Simulation summary

Task: estimate the LDA result for SiC(010) surface (Cm) (7.2 Å film).
Answer: work function Φ 4.93 eV
Experimentally, SiC (alpha, P63mc) has a work function of 4.6 eV (300 K).

Q: What does HSE06@PBE give for PbSnSTe(11-20) surface (R3m) (4.4 Å film)?
A: The ionization energy is 5.07 eV.

Q: What does GFN1-xTB (tight binding) give for Ga2PAs (Pmn2_1)?
A: The bulk modulus B is 62 GPa.

Task: estimate the PET-MAD-S 1.6+D3(BJ) (machine-learned potential) result for the (010) surface of Sb2SeTe2 (C2/m) (8.4 Å film).
Answer: surface energy γ 0.38 J/m^2

Q: What does r²SCAN give for a (100)-oriented film of KAlF4 (about 7 Å thick (on the ordered crystal's own axes), with H for the outermost F)?
A: The ionization energy is 7.45 eV.

Task: estimate the PBEsol result for AlIn2GaN4 (P-42m).
Answer: bulk modulus B 162 GPa

Task: estimate the r²SCAN result for Pd2SiGe(001) surface (P2_1) (16.1 Å film).
Answer: electronic DOS in a window of about ±0.2 eV centered on the Fermi energy 0.323 states/eV per atom

Q: What does PBEsol give for Fe4Pt5Ni7 (Cmm2)?
A: The lattice constant a is 7.242 Å, the cell parameter along the b axis is 7.415 Å, the c lattice constant is 7.331 Å, the volumetric mass density is 13.58 g/cm³, the mean nearest-neighbour distance is 2.526 Å and the mean interatomic distance between iron and its 12 nearest neighbouring atoms is 2.592 Å.